Simulation summary

Compound; System; Functional; Remark; Result
bare α-Al₂O₃ surface with (0001) orientation; "reaction WF5* → WF4* + F* (further dissociation; following WF6 → WF5* + F*; the grafted W is bonded to three O of the surface), slab model with a 1.37 nm² lateral cell"; HSE06-D3(BJ)//r2SCAN+rVV10; "not checked against measurements; a lower path may exist; the starting surface has a lower form"; "activation energy Ea 0.08 eV; activation energy of the reverse reaction 0.52 eV; maximum uphill energy along the reaction pathway, from any state to any later one 0.08 eV"
α-cristobalite SiO2(101) with 4.9 single silanols per nm²; "reaction O-GeCl3* + Sb(SiMe3)3 → O-GeCl2(Sb(SiMe3)2)* + SiMe3Cl (ligand swap with a co-reactant; following O-H* + GeCl4 → O-GeCl3* + HCl; the grafted Ge is bonded to one O of the surface), 1.63 nm² cell"; r2SCAN+rVV10; not checked against measurements; "activation barrier relative to the adsorbed state 0.54 eV; transition-state energy relative to the separated reactants -0.35 eV; reverse activation energy from the adsorbed products 1.63 eV; overall energy barrier including desorption (largest rise from any state to a later one) 0.63 eV"
TiN(111) with a complete O layer at the next N layer's sites and H on 1/3 of the O; reaction O-H* + AlMe3 → O-AlMe2* + CH4 (first ligand exchange), slab model with a 0.93 nm² lateral cell; rev-vdW-DF2//r2SCAN+rVV10; r2SCAN+rVV10 missed its lab check on barriers; "activation barrier relative to the adsorbed state 0.18 eV; transition-state energy relative to the separated reactants -1.28 eV; reverse activation energy from the adsorbed products 0.78 eV"
Si(111) with one F bonded to every outermost Si atom; "etch step (*Si)SiF3 + Br(g) → *Si• + SiBrF3(g) (Br• breaking the last Si-Si back bond; once the site has reacted with 2 F2), periodic surface cell, 1.15 nm² in area"; HSE06-D3(BJ)//r2SCAN+rVV10 with a CCSD(T) cluster correction; "this method missed its lab check on barriers; an adsorbed atom starts beneath the surface; its electronic state is in doubt; semilocal DFT tends to lower or remove radicals' barriers"; activation barrier relative to the adsorbed state 0.59 eV
clean rhodium (111) surface; reaction NH3 → NH2* + H* (dissociative adsorption), slab model with a 0.99 nm² lateral cell; r2SCAN+rVV10; "this method missed its lab check on barriers; r2SCAN+rVV10's magnetism here may be an artefact"; "activation barrier relative to the adsorbed state 1.39 eV; transition-state energy relative to the separated reactants 0.15 eV; activation energy of the reverse reaction 1.29 eV"
bare Co(0001); reaction CCTBA → CO* + C11H10Co2O5* (dissociative adsorption), 0.84 nm² cell; RPBE//r2SCAN+rVV10; "r2SCAN+rVV10 missed its lab check on barriers; crowded by its periodic images"; "activation barrier relative to the adsorbed state 0.45 eV; transition-state energy relative to the separated reactants 0.68 eV; activation energy of the reverse reaction 0.44 eV; maximum uphill energy along the reaction pathway, from any state to any later one 0.68 eV"
hexagonal wurtzite ZnO(0001) hydroxylated to 5.6 bridging OH per nm²; etch step *Zn + *OH + HF(g) + H2O(g) → *Zn-F + H2O(g) + H2O(g) (HF turning OH into H2O, with H2O as the proton's relay), simulation box with 1.08 nm² in-plane area; RPBE//r2SCAN+rVV10; "not checked against measurements; a higher saddle may lie on the way; other bonds change too; the polar slab has an unscreened field; the saddle covers only a later part of the step"; "barrier height above the first point on the reaction path 0.30 eV; transition-state energy relative to the separated reactants -1.45 eV"
β-Si3N4(0001) with 6.0 NH2 and 6.0 NH per nm²; "etch step (*N)2(*NH)SiF + HF(g) + H2O(g) → (*N)2SiF2···*NH2 + H2O(g) (HF adding across the Si-N back bond (to *NH), with H2O as the proton's relay; biaxially strained by +4%), 1.62 nm² cell"; r2SCAN+rVV10; "this method missed its lab check on barriers; the saddle covers only part of the step"; "activation barrier relative to the adsorbed reactants 1.33 eV; overall energy barrier (largest increase from any state to a subsequent one, including desorption) 1.37 eV"